Simulation summary

Ba₂Te₆Y₃ in C2/m
functional: r²SCAN+rVV10
first-neighbor distance r(Y–Te): 3.08 Å
first-neighbor distance r(Ba–Te): 3.42 Å

Br₃FeTl in Pnma
functional: r²SCAN+U+rVV10
first-neighbor distance r(Fe–Br): 2.53 Å
first-neighbor distance r(Tl–Br): 3.33 Å